| Formula | Symmetry | System | Functional | Remark | Result |
|---|---|---|---|---|---|
| monoclinic ZrO2 | P21/c | Al on Zr's site next to Ta on Zr's site, in its lowest form at each charge | r2SCAN | the supercell may bias an open shell's anisotropy; not checked against measurements | formation energy shift per percent of tensile biaxial (001) strain, q = -1, at E_F = E_V 231 meV/%; first derivative of the defect formation energy with respect to tensile strain, [100] uniaxial stress, q = -1, Fermi level pinned at the top of the valence band -5 meV/% |
| amorphous mixed oxide of indium, gallium and zinc in the atomic proportions 1:3:6 | - | O atom (bonded to 3 Zn; 2.77 Å from the defect) at an O vacancy holding one H (charge -1; as H on metal; the missing O was bonded to 1 Ga and 3 Zn; nearest metals Zn at 1.5 Å, Ga at 1.7 Å, Zn at 2.0 Å, Zn at 2.3 Å and Ga at 3.5 Å) | HSE06 on r2SCAN geometries | such values missed their lab check; a learned potential made the glass; metals trap two of the electrons, and in HSE06 such forms are almost never as stable as charge +1 | ¹⁷O quadrupolar coupling constant C_Q 4.65 MHz |
| α-Al2O3 | - | Hg_Al defect, charge +2, spin 1/2, about C1 symmetry, nucleus: Al with 6 O at 1.84 to 1.99 Å, 1.87 Å from the atom with the most spin | HSE06 | the isotropic part lacks core polarization | smallest-magnitude principal value of the ²⁷Al hyperfine tensor -8.20 MHz; intermediate-magnitude principal value of the ²⁷Al hyperfine tensor -11.0 MHz; aluminum-27 A-tensor principal value with the largest magnitude -11.3 MHz |
| organosilicate glass (SiCOH) in porous form (methyl:Si = 2:3, cell formula Si27C18O45H54) | - | reaction Si-CH3 + H2S → Si-SH + CH4 of one molecule with one Si-CH3 bond, a single 1.84 Å bond, picked for its low TS energy, between the attacked Si (bound to 3 O, 1 C) and the leaving C (bound to 3 H, 1 Si, angles to the bond 111°, 111°, 111°) | PBE0-D3(BJ) on r2SCAN+rVV10 geometries | not checked against measurements; the glass is a bond-switching model | reactant complex energy with respect to the isolated molecule and the empty glass -0.43 eV |
| cubic Y2O3 | Ia-3 | N on O's site next to a vacancy of O, charge +2, spin 1/2, about C1 symmetry, nucleus: O with 4 Y at 2.16 to 2.35 Å, 3.13 Å from the atom with the most spin | PBEsol on HSE06 geometries | - | isotropic ¹⁷O hyperfine constant A_iso -0.71 MHz; anisotropic ¹⁷O hyperfine coupling constant b (A∥ = a + 2b) -1.95 MHz; e²qQ/h for ¹⁷O -1.02 MHz; atomic spin population (Voronoi partitioning) 0.015 electrons |
| inward diffusion of F at the stepped Rh(211) surface | - | 1.4 F atoms/nm², from its most stable site on the surface to that up to 2.15 Å deep | RPBE + harmonic transition-state theory on rescaled rev-vdW-DF2 geometries and vibrations | not checked against measurements; the saddle leads to a state with a displaced host atom | log10 k (k in s⁻¹) at 200 °C -33.0; log10 k (k in s⁻¹) at 300 °C -25.1; log10 k (k in s⁻¹) at 400 °C -19.5 |
| AlN(10-10) surface with one NH2 bonded to each topmost Al atom and one H to each topmost N atom | - | reaction N-H* + SiH2(NEt2)2 → N-SiH2(NEt2)* + HNEt2 (first ligand exchange), 0.93 nm² supercell | rev-vdW-DF2//r2SCAN+rVV10 | r2SCAN+rVV10 missed its lab check on barriers; a higher saddle may lie on the way; crowded by its periodic images | E_act (adsorbed reactants → TS) 0.85 eV; energy of the activated complex with the isolated reactants taken as zero 0.17 eV; reverse barrier from the adsorbed products 0.85 eV; effective barrier with desorption included (largest climb from any state to a later one along the reaction path) 0.85 eV |
| bond scission in SiBrI2* yielding SiBrI* + I* on Si-terminated HfSi(210) (axes chosen so that b < c < a) | - | - | harmonic transition-state theory on optB88-vdW//rev-vdW-DF2 | the same calculation in rev-vdW-DF2 missed its lab check on barriers | log10 of the rate constant of the forward reaction in s⁻¹ at 200 °C 12.0; log10 of the rate constant of the forward reaction in s⁻¹ at 300 °C 12.1; log10 of the rate constant of the forward reaction in s⁻¹ at 400 °C 12.2; log10 of the reverse rate constant in s⁻¹ at 300 °C, per site at unit coverages 8.8 |